DFT results

DFT-HSE06 run on ordered Mg0.75Hg0.25Se (Cm) finished: conduction-band effective mass = 0.15 mₑ